{"compound": "Al₂O₃ on (0001) 4H-SiC", "system": "Al atom (bonded to 2 O at 1.77 to 1.79 Å, 1 C at 1.97 Å and 1 Al at 2.59 Å; 2.0 Å from the defect's centre; 1.1 Å into the amorphous Al2O3 from the interface at the C face (000-1) of 4H-SiC) at an O vacancy (charge -1; spin moment 1 μB; 1.8 Å into the amorphous Al2O3 from the interface at the C face (000-1) of 4H-SiC) in a stack", "method": "HSE06", "remark": "one small model of the interface", "ground-state intrinsic atomic orbital (IAO) charge on the aluminum atom [e]": 0.90}
{"compound": "amorphous Al2O3 on amorphous In3GaZn2O8", "system": "Al atom (bonded to 3 O at 1.72 to 1.80 Å and 1 Al at 2.75 Å; 1.6 Å from the defect's centre; 0.4 Å into the amorphous Al2O3 from the interface) at an O vacancy (charge 0; 1.2 Å into the amorphous Al2O3 from the interface) in a stack", "method": "HSE06", "remark": "one small model of the interface", "ground-state intrinsic atomic orbital (IAO) charge on the aluminum atom [e]": 1.00}
{"compound": "Al₂O₃/Si(001)", "system": "Al atom (bonded to 5 O at 1.79 to 2.05 Å; 2.1 Å from the defect's centre; 2.0 Å into the amorphous Al2O3 from the interface) at an O vacancy (charge +2; 2.8 Å into the amorphous Al2O3 from the interface) in a stack", "method": "HSE06", "remark": "one small model of the interface; includes a wider rearrangement of the stack", "ground-state intrinsic atomic orbital (IAO) charge on the aluminum atom [e]": 1.35}